First-principles data

Ba2O3Zn in No. 36; GGA-PBEsol; transverse sound velocity vt of the polycrystalline aggregate 2.075 km/s; elastic-constant Debye temperature TD 265.4 K